DFT-PBEsol gives a superlattice of alternating rutile TiO$_2$ and SnO$_2$ layers in the (100) orientation (1 and 1 cation planes in turn, stress-free, space group Cmm2, the ideal rutile cell's axes) (remark: not checked against measurements; undoped rutile TiO2 comes out much too soft) an average a-axis polar displacement of titanium atoms of 0.000 Å, a mean Ti polar displacement ⟨u$_b$⟩ of 0.000 Å, an avg. Ti polar shift ∥ c of 0.140 Å and a point-charge polarization with formal ionic charges of 13.5 μC/cm². r2SCAN+rVV10 predicts that the reaction HfCp(OMe)3 → Hf(C5H5)(OMe)2* + OMe* (HfCp(OMe)3 = (cyclopentadienyl)trimethoxohafnium) on non-crystalline HfO$_2$ with 6.7 surface OH groups per square nanometer (1.19 nm² cell) (remark: not checked against measurements; one patch of a glass that a learned potential made) has a ΔE, separated reactants → adsorbed products of -2.40 eV.